First-principles data

adsorbate-free Rh (111) facet, surface Rh atom (bonded to 9 Rh, and to Mo of the adsorbate; 0.1 Å above the adsorbate-free surface's top heavy atom) beside intact adsorbed MoF6, adsorption density 1.01 nm⁻²; RPBE ΔSCF on r2SCAN+rVV10 geometries (remark: its lab check passed, but had no case like this); Rh 3d5/2 binding energy (referenced to the Fermi level, calibrated to one measured line): 307.36 eV; Rh 3d5/2 BE shift from the substrate signal: 0.14 eV